DFT results

crystal; space group; method; theoretical widest band gap in the vicinity of the Fermi level [eV]; theoretical ε(lowest unoccupied) − ε(highest occupied) [eV]
Pb4Cd3SnSe8; Pm; HSE12s; 0.745; 0.745
thallium carbonate; C2/m, #12; DD-r²SCANH; 4.667; 4.667